Computed values

At the PBEsol on HSE06 geometries level, the $\mathrm{C_{O}}$–$\mathrm{N_{O}}$ center in monoclinic ZrO$_2$ (charge 0, spin 1/2, on the O site with 4 Zr at a mean 2.21 Å and the O site with 3 Zr at a mean 2.09 Å, about C1 symmetry, nucleus: Zr with 5 O at 2.03 to 2.46 Å, 1 C at 2.13 Å and 1 N at 2.15 Å, 2.15 Å from the atom with the most spin) (remark: this charge is never the stable one; the isotropic part lacks core polarization) shows an axial ⁹¹Zr hyperfine coupling b (A∥ = a + 2b) of -0.81 MHz.
At the r2SCAN on HSE06 geometries level, the $\mathrm{S_{O}}$ defect in ordered Hf$_{0.5}$Zr$_{0.5}$O$_2$ (Pc) (polar orthorhombic phase, Hf and Zr in alternate (001) planes, charge -1, spin 1/2, on the O site with 1 Hf and 2 Zr at a mean 2.11 Å, about C1 symmetry, nucleus: Zr with 7 O at 2.09 to 2.22 Å, 3.19 Å from the atom with the most spin) (remark: hardly checked against measurements for such a metal; the orbital term is left out, and may be large; the isotropic part lacks core polarization; in a test radical the isotropic part was over 25% off the all-electron value) shows an axial ⁹¹Zr hyperfine coupling b (A∥ = a + 2b) of -5.84 MHz.